{"compound": "Pt5Cu4", "space_group": "I4/mmm, no. 139", "method": "DFT (PBEsol)", "bulk modulus [GPa]": 232}
{"compound": "Pt3Pd6Tl2Cd", "space_group": "C2/m, no. 12", "method": "MACE-MPA-0 (machine-learned potential)", "bulk modulus [GPa]": 134}
{"compound": "MoSiC2", "space_group": "R3m", "method": "PET-OMAD-S (machine-learned potential)", "bulk modulus [GPa]": 215}
{"compound": "Sc2N", "space_group": "P-3m1, no. 164", "method": "SevenNet-l3i5 (machine-learned potential)", "bulk modulus [GPa]": 110}
{"compound": "BaBe2Sb2", "space_group": "I4/mmm, no. 139", "method": "MACE-MPA-0 (machine-learned potential)", "bulk modulus [GPa]": 56}
{"compound": "Ta3Pd", "space_group": "Cmmm, no. 65", "method": "PET-OMAD-S (machine-learned potential)", "bulk modulus [GPa]": 196}
{"compound": "MgYPdCu", "space_group": "F-43m", "method": "DFT-LDA", "bulk modulus [GPa]": 98}
{"compound": "ordered ZnSe0.4S0.4Te0.2", "space_group": "Imm2, no. 44", "method": "PET-OMAD-S+D3(BJ) (machine-learned potential)", "bulk modulus [GPa]": 69}
{"compound": "NiNbVO6", "space_group": "P1, no. 1", "method": "SevenNet-l3i5 (machine-learned potential)", "remark": "doubtful", "bulk modulus [GPa]": 92}
{"compound": "MgZnCdSSe2", "space_group": "Cc, no. 9", "method": "DFT (PBEsol)", "bulk modulus [GPa]": 57}
{"compound": "Ni6Zn2N", "space_group": "P4/mmm, no. 123", "method": "SevenNet-0 (machine-learned potential)", "bulk modulus [GPa]": 190}
{"compound": "CsLi2TeI", "space_group": "I4mm, no. 107", "method": "PET-OMAD-S (machine-learned potential)", "bulk modulus [GPa]": 14}